First-principles data

Pb2CoSbO6 (No. 225) | PBEsol (remark: doubtful: the cells may be in different spin or electronic states, so their differences needn't come from the stated change) | volume: 12.4 Å³/atom